compound, space group, system, functional, isotropic ¹¹B hyperfine coupling a [MHz], axial ¹¹B hyperfine coupling b (A∥ = a + 2b) [MHz], quadrupole coupling eQVzz/h of ¹¹B [MHz], net spin on the atom (in its Voronoi cell) [electrons]
h-BN, P63/mmc, "C on B's site next to C on B's site, at the measured lattice, charge +1, spin 1/2, about C2v symmetry, nucleus: B with 3 N at 1.42 to 1.52 Å, 2.49 Å from the atom with the most spin", PBEsol on HSE06 geometries, 0.24, -0.36, 3.18, 0.002